{"formula": "WSn₂S₄Se₂", "sg": "P3m1", "xc": "HSE06+D3(BJ)", "remark": "doubtful: it includes the strain energy of another functional's geometry", "ΔHf [eV atom⁻¹]": -0.32}
{"formula": "Li5PO", "sg": "P4/mmm", "xc": "WC", "computed Eg^dir [eV]": 1.203}
{"formula": "ruthenium(VIII) oxide", "sg": "C2/c", "case": "+2% (001) biaxial strain, out-of-plane dimension fixed", "xc": "DD-r2SCANH", "computed Eg^dir [eV]": 4.921}
{"formula": "TiAg8", "sg": "I4/mmm", "xc": "r2SCAN-L", "computed electronic band gap [eV]": 0.00}
{"formula": "HfCo₂NiSi₅", "sg": "P3m1", "case": "+0.8% axial strain in the [0001] direction", "xc": "SOGGA", "computed electronic band gap [eV]": 0.00}
{"formula": "Sc₂AuIn", "sg": "P4/mmm", "xc": "mBEEF", "ΔHf [eV atom⁻¹]": -0.79}
{"formula": "MgZnSe₂", "sg": "R3m", "case": "(101̄0) in-plane biaxial strain of +2.4%", "xc": "GW (G0W0 from PBEsol)", "computed Eg^dir [eV]": 2.435}
{"formula": "Ti₅W", "sg": "Amm2", "xc": "PBEsol", "electronic DOS in a window of about ±0.2 eV centered on the Fermi energy [states/eV per atom]": 1.461}
{"formula": "Ag2O", "sg": "Imma", "xc": "HSE06", "computed electronic band gap [eV]": 0.85, "expt.": "Ag2O (Pn-3m): band gap 1.46 eV"}
{"formula": "Cs2CdTe2", "sg": "Ibam", "xc": "r2SCAN", "ΔHf [eV atom⁻¹]": -1.10}
{"formula": "Hf₂TiS₄Se₂", "sg": "P3̄m1", "xc": "r2SCAN+D3(BJ)", "V/N [Å3/atom]": 22.1}
{"formula": "Mg₄CuPdGe₂", "sg": "P6̄m2", "xc": "PET-OMat-S (machine-learned potential)", "V/N [Å3/atom]": 18.1}
{"formula": "Y₅O₇", "sg": "C2/m", "case": "+4.5% axial strain in the [010] direction", "xc": "HISS", "computed electronic band gap [eV]": 0.00}
{"formula": "Be2F3I", "sg": "Cm", "xc": "DD-RSH-CAM", "computed electronic band gap [eV]": 8.50}
{"formula": "MnCo₂Pt₈", "sg": "C2/m", "case": "(100) in-plane biaxial strain of -1%", "xc": "PET-OMat-S (machine-learned potential)", "energy difference ΔE with respect to the unstrained lattice [meV per atom]": 2.251, "mean in-plane stress (negative in compression) [GPa]": -2.536}
{"formula": "WAu₂", "sg": "P6/mmm", "xc": "PBEsol", "single-crystal elastic constant C13 [GPa]": 118.4, "single-crystal elastic constant C33 [GPa]": 547.1, "single-crystal elastic constant C44 [GPa]": 35.48, "Voigt-Reuss-Hill Poisson ratio ν_VRH": 0.371, "longitudinal acoustic velocity (polycrystalline average) [km s⁻¹]": 4.106, "polycrystalline transverse sound velocity [km s⁻¹]": 1.859}
{"formula": "Ba2Mg2Sb3", "sg": "C2/m", "case": "+0.5% uniaxial strain along [001]", "xc": "HSE06", "computed Eg^dir [eV]": 0.804, "energy difference ΔE with respect to the unstrained lattice [meV per atom]": 0.156, "applied uniaxial stress (σ > 0 for tension) [GPa]": 0.314}
{"formula": "Ti₂Fe₃Al", "sg": "P4/mmm", "xc": "WC", "V/N [Å3/atom]": 12.2}
{"formula": "oP10-iron tetraboride", "case": "+3% axial strain in the [010] direction", "xc": "LDA", "electronic DOS in a window of about ±0.2 eV centered on the Fermi energy [states/eV per atom]": 0.346}
{"formula": "Cd₃MgS₃Te", "sg": "P3m1", "case": "4 GPa", "xc": "r2SCAN", "lattice parameter a [Å]": 4.151, "c [Å]": 13.54, "calculated density [g/cm^3]": 4.811, "mean nearest-neighbour distance [Å]": 2.501, "average Mg-site bond length (4 nearest neighbors) [Å]": 2.449}
{"formula": "ScNiGa₅", "sg": "P4/mmm", "xc": "PBEsol+DMFT", "highest long-lived on-site d-electron moment in the paramagnetic (PM) phase [μB]": 0.023, "largest instantaneous d-shell moment m_inst [μB]": 0.978, "quasiparticle mass renormalisation": 1.041}
{"formula": "SnMoS₂Se₂", "sg": "Pm", "case": "2 GPa", "xc": "LDA", "electronic DOS in a window of about ±0.2 eV centered on the Fermi energy [states/eV per atom]": 0.370}
{"formula": "Ba₂Na₄Sn₂SeS₅Te₂", "sg": "Cm", "xc": "HSE06", "computed Eg^dir [eV]": 2.876}
{"formula": "Ti₃Si", "sg": "Fm3̄m", "xc": "HISS", "total magnetic moment per atom [μB/atom]": 0.49}